Simulation summary

When orthorhombic BiTeBr (bismuth tellurobromide) in #62 is calculated with CHGNet 0.3.0+D3(BJ) (machine-learned potential), the lowest q = 0 optical phonon frequency ν_opt (minus sign if imaginary) is 16.91 cm⁻¹.
We ran PET-OMat-S (machine-learned potential) on tetragonal HfMo2VO8 in #115 (remark: doubtful: it relaxed to a cell whose proportions differ from the given one's by over 8%) and found that its lowest q = 0 optical phonon frequency ν_opt (minus sign if imaginary) is 56.20 cm⁻¹.
When orthorhombic BaPbSn2O6 in #38 ((001) plane strained biaxially by -1%) is calculated with DFT-PBE, the hole conductivity effective mass (directional harmonic mean) is 1.565 m_0.
When monoclinic Ge4WSnO8 in #10 is calculated with PET-MAD-S 1.6 (machine-learned potential), the V/N is 14.4 Å^3/atom.
We ran r²SCAN+D3(BJ) on tetragonal SnF4 (tin(IV) fluoride) in #139 ((001) plane strained biaxially by -1.6%) and found that its strain energy is 8.215 meV atom⁻¹ and its average in-plane stress (tensile positive) is -5.745 GPa.
When tetragonal LaSnPb2 in #123 is calculated with DFT-r2SCAN (remark: doubtful), the mean Fermi velocity ⟨vF⟩ is 5.696 10⁵ m/s.
When tetragonal LaMnZn2 in #123 (ferromagnetic) is calculated with DFT-PBE, the electronic DOS in a window of about ±0.4 eV centered on the Fermi energy is 0.794 states/eV per atom, the degree of spin polarisation around EF is -17.37 % and the largest local magnetic moment (spin contribution) is 3.558 μB.
We ran PET-OMat-S+D3(BJ) (machine-learned potential) on TiSi2O6 in C222 (+2% biaxial strain in the (001) plane) and found that its V/N is 16.0 Å^3/atom.
We ran TPSS on rhombohedral ordered Sc0.4In0.4Ga0.2N in #160 and found that its calculated Eg (direct) is 2.006 eV.
When monoclinic Ti3NiSi4 in #6 is calculated with DFT-PBEsol, the calculated band gap is 0.00 eV.
We ran SevenNet-l3i5 (machine-learned potential) on rhombohedral TaCrC2 in #166 and found that its K0 is 309 GPa.
When rhombohedral Mg3InAlO6 in #160 (under 10 GPa) is calculated with PET-OMat-S (machine-learned potential), the V/N is 11.4 Å^3/atom.
We ran DFT-PBEsol on Si3N4 in Fd-3m (on the lattice of Ge3N4) (remark: doubtful) and found that its hole conductivity effective mass (directional harmonic mean) is 0.796 m_0.
We ran DFT-PBE on rhombohedral SnGe2Pb2 in #160 and found that its ρ_calc is 6.625 g/cc, its nearest-neighbor distance averaged over all atoms is 2.745 Å, its lattice parameter a is 4.529 Å, its unit-cell parameter c is 57.44 Å and its avg. NN distance at the Pb site (4 neighbors) is 2.918 Å.
When tetragonal ordered Hf0.25Zr0.75Se2 in #115 is calculated with r²SCAN+D3(BJ), the average electron effective mass is 0.54 m_0.
We ran SevenNet-l3i5 (machine-learned potential) on trigonal Ti2HfCN2 in #156 and found that its V/N is 10.6 Å^3/atom.